Simulation summary

Q: What does PBEsol give for RuPd₃Ni₂Si₃ (space group No. 38)?
A: The atomic volume is 13 Å^3/atom.